Calculated properties

periodic bulk crystal of SnF4 (space group I4/mmm), etch reaction SnF4(s) + Hhfac(g) → SnF3(hfac)(g) + HF(g) by RPBE//r2SCAN+rVV10 (remark: only r2SCAN+rVV10 has a lab check's verdict) → ΔE_rxn per atom removed (overall reaction) 0.43 eV
HfF4(100), reaction Hf* + 4 F* + 3 H(Me2amd)(g) → Hf vacancy + HfF(Me2amd)3(g) + 3 HF(g) (Me2amd = N,N'-dimethylacetamidinate) at a top Hf atom (originally bonded to 6 F), 1.52 nm² cell by rev-vdW-DF2//r2SCAN+rVV10 (remark: r2SCAN+rVV10 missed its lab check on which materials etch) → ΔE_rxn per atom removed (overall reaction) 4.01 eV
bulk CoCl2 (space group R-3m), etch reaction CoCl2(s) + Hacac(g) → CoCl(acac)(g) + HCl(g) by ωB97M-V//r2SCAN+rVV10 (remark: only r2SCAN+rVV10 has a lab check's verdict) → ΔE_rxn per atom removed (overall reaction) 2.03 eV
fluorinated wurtzite ZnO(10-10) with 11.9 F/nm², reaction Zn* + 2 F* + H2(g) → Zn vacancy + ZnHF(g) + HF(g) at a top Zn atom (originally bonded to 4 F and 1 O), cell area 1.34 nm² by RPBE//r2SCAN+rVV10 (remark: r2SCAN+rVV10 missed its lab check on which materials etch; the surface is metastable, as it has a lower form) → ΔE_rxn per atom removed (overall reaction) 1.58 eV
periodic bulk crystal of In2O3 (space group Ia-3), etch reaction 1/2 In2O3(s) + 3 CH3COOH(g) → In(CH3COO)3(g) + 1.5 H2O(g) by RPBE//r2SCAN+rVV10 (remark: only r2SCAN+rVV10 has a lab check's verdict) → ΔE_rxn per atom removed (overall reaction) -0.43 eV
periodic bulk crystal of ZrF4 (space group C2/c), etch reaction ZrF4(s) + PMe3(g) → ZrF4(PMe3)(g) by RPBE//r2SCAN+rVV10 (remark: only r2SCAN+rVV10 has a lab check's verdict) → ΔE_rxn per atom removed (overall reaction) -0.14 eV
(10-14) surface of MgCl2, reaction Mg* + 2 Cl* + H2O(g) → Mg vacancy + MgCl(OH)(g) + HCl(g) at a top Mg atom (originally bonded to 5 Cl), cell area 1.56 nm² by HSE06-D3(BJ)//r2SCAN+rVV10 (remark: r2SCAN+rVV10 missed its lab check on which materials etch) → ΔE_rxn per atom removed (overall reaction) 4.38 eV
(01-12) GaF3 at the fivefold site, reaction Ga* + 3 F* + Al(CH3)3(g) → Ga vacancy + GaF2(CH3)(g) + AlF(CH3)2(g) at a top Ga atom (originally bonded to 5 F), cell area 2.01 nm² by RPBE//r2SCAN+rVV10 (remark: r2SCAN+rVV10 missed its lab check on which materials etch) → ΔE_rxn per atom removed (overall reaction) 0.72 eV
Cl-terminated (-111) surface of monoclinic HfO2 with 9.2 Cl atoms per nm², reaction Hf* + 4 Cl* + HBr(g) → Hf vacancy + HfCl3Br(g) + HCl(g) at a top Hf atom (originally bonded to 4 O and 3 Cl), cell area 1.31 nm² by HSE06-D3(BJ)//r2SCAN+rVV10 (remark: r2SCAN+rVV10 missed its lab check on which materials etch; includes the strain of a crowded layer; may include a rearrangement of the surface) → ΔE_rxn per atom removed (overall reaction) 1.86 eV
glassy AlF3, reaction Al* + 3 F* + 3 Sn(acac)2(g) → Al vacancy + Al(acac)3(g) + 3 SnF(acac)(g) at a top Al atom (originally bonded to 5 F), cell area 1.39 nm² by r2SCAN+rVV10 (remark: this method missed its lab check on which materials etch; one site of one small amorphous model) → ΔE_rxn per atom removed (overall reaction) 2.49 eV
periodic bulk crystal of ZnCl2 (space group Pna21), etch reaction ZnCl2(s) + PMe3(g) → ZnCl2(PMe3)(g) by ωB97M-V//r2SCAN+rVV10 (remark: only r2SCAN+rVV10 has a lab check's verdict) → ΔE_rxn per atom removed (overall reaction) 0.54 eV
(100) surface of HfF4, reaction Hf* + 4 F* + pyridine(g) → Hf vacancy + HfF4(py)(g) (py = pyridine) at a top Hf atom (originally bonded to 6 F), cell area 1.52 nm² by HSE06-D3(BJ)//r2SCAN+rVV10 (remark: not checked against measurements) → ΔE_rxn per atom removed (overall reaction) 2.11 eV
periodic bulk crystal of LaF3 (space group P-3c1), etch reaction LaF3(s) + 2 CH4(g) → LaF(CH3)2(g) + 2 HF(g) by HSE06-D3(BJ)//r2SCAN+rVV10 (remark: only r2SCAN+rVV10 has a lab check's verdict) → ΔE_rxn per atom removed (overall reaction) 9.90 eV
(01-12) surface of InF3, reaction In* + 3 F* + SiI4(g) → In vacancy + InF2I(g) + SiFI3(g) at a top In atom (originally bonded to 6 F), cell area 1.17 nm² by HSE06-D3(BJ)//r2SCAN+rVV10 (remark: r2SCAN+rVV10 missed its lab check on which materials etch) → ΔE_rxn per atom removed (overall reaction) 3.33 eV
glassy AlOF, reaction Al* + 3 F* + 2 Hhfac(g) → Al vacancy + AlF(hfac)2(g) + 2 HF(g) at a top Al atom (originally bonded to 4 F and 2 O), 1.39 nm² cell of a rebuilt version of the surface by ωB97M-V//r2SCAN+rVV10 (remark: r2SCAN+rVV10 missed its lab check on which materials etch; one site of one small amorphous model) → ΔE_rxn per atom removed (overall reaction) 4.32 eV
(110) surface of NiF2, reaction Ni* + 2 F* + 2 CH4(g) → Ni vacancy + Ni(CH3)2(g) + 2 HF(g) at a top Ni atom (originally bonded to 5 F), cell area 1.20 nm² by r2SCAN+rVV10 (remark: this method missed its lab check on which materials etch; another spin state is close in energy) → ΔE_rxn per atom removed (overall reaction) 8.14 eV
fluorine-passivated α-Al2O3(0001) with 10.2 fluorine atoms per nm², reaction Al* + 3 F* + 2 SiH4(g) → Al vacancy + AlH2F(g) + 2 SiH3F(g) at a top Al atom (originally bonded to 3 F and 3 O), 1.37 nm² cell of a rebuilt version of the surface by ωB97M-V//r2SCAN+rVV10 (remark: r2SCAN+rVV10 missed its lab check on which materials etch; the starting site has a lower form; the surface has many rebuilt forms, and lower ones may exist) → ΔE_rxn per atom removed (overall reaction) 5.63 eV
fluorinated β-Ga2O3(010), with 11.6 F per nm², reaction Ga* + 3 F* + Hacac(g) → Ga vacancy + GaF2(acac)(g) + HF(g) at a top Ga atom (originally bonded to 3 F and 2 O), 1.37 nm² cell by HSE06-D3(BJ)//r2SCAN+rVV10 (remark: r2SCAN+rVV10 missed its lab check on which materials etch; the surface is metastable, as it has a lower form) → ΔE_rxn per atom removed (overall reaction) 3.28 eV
(010) surface of YF3, reaction Y* + 3 F* + 2 H2(g) → Y vacancy + YH2F(g) + 2 HF(g) at a top Y atom (originally bonded to 8 F), cell area 1.66 nm² by r2SCAN+rVV10 (remark: this method missed its lab check on which materials etch) → ΔE_rxn per atom removed (overall reaction) 11.45 eV
fluorinated (-111) surface of monoclinic HfO2 with 18.3 F atoms per nm², reaction Hf* + 4 F* + 2 CH3OH(g) → Hf vacancy + HfF2(OCH3)2(g) + 2 HF(g) at a top Hf atom (originally bonded to already come out onto the surface, 6.3 Å from its site, and has 6 F), 1.31 nm² cell of a rebuilt version of the surface by HSE06-D3(BJ)//r2SCAN+rVV10 (remark: r2SCAN+rVV10 missed its lab check on which materials etch; the surface has many rebuilt forms, and lower ones may exist; the surface is metastable, as it has a lower form) → ΔE_rxn per atom removed (overall reaction) 3.36 eV
periodic bulk crystal of ZnF2 (space group P42/mnm), etch reaction ZnF2(s) + Hhfac(g) → ZnF(hfac)(g) + HF(g) by r2SCAN+rVV10 → ΔE_rxn per atom removed (overall reaction) 2.33 eV
LaCl3(10-10), reaction La* + 3 Cl* + 3 Hacac(g) → La vacancy + La(acac)3(g) + 3 HCl(g) at a top La atom (originally bonded to 8 Cl), 1.96 nm² cell by RPBE//r2SCAN+rVV10 (remark: r2SCAN+rVV10 missed its lab check on which materials etch) → ΔE_rxn per atom removed (overall reaction) 1.86 eV
bulk NiCl2 (space group R-3m), etch reaction NiCl2(s) + 2 PF3(g) → NiCl2(PF3)2(g) by HSE06-D3(BJ)//r2SCAN+rVV10 (remark: only r2SCAN+rVV10 has a lab check's verdict) → ΔE_rxn per atom removed (overall reaction) 1.16 eV
(100) ScF3 at the fivefold site, reaction Sc* + 3 F* + 3 CH3OH(g) → Sc vacancy + Sc(OCH3)3(g) + 3 HF(g) at a top Sc atom (originally bonded to 5 F), cell area 1.62 nm² by rev-vdW-DF2//r2SCAN+rVV10 (remark: r2SCAN+rVV10 missed its lab check on which materials etch; the vacancy's form may be peculiar to r2SCAN+rVV10) → ΔE_rxn per atom removed (overall reaction) 6.58 eV